- BaSnF6 (barium hexafluorostannate) in Fm-3m, (111)-plane biaxial strain: -0.8%: HSE calculated energy band gap 8.15 eV
- ordered Sn0.5Si0.5O2 in Cc: PBE0@PBE calculated energy band gap 5.64 eV
- Be8HfTa3 in Fmmm: r²SCAN mean atomic volume 11.7 A^3/atom
- Rh3Co4Ag in Cm: r²SCAN magnetic moment per atom 1.24 μB/atom